First-principles data

Crystal & Space group & Case & Theory & Strain-induced change in total energy [meV per atom] & Half-trace of the in-plane stress tensor (compression negative) [GPa] \\
\hline
rhombohedral TlAgNa$_{2}$F$_{6}$ & R3 & (11$\bar{2}$0)-plane biaxial strain: -3%, cell clamped out of plane & PET-MAD-S 1.6 (machine-learned potential) & 7.701 & -2.995 \\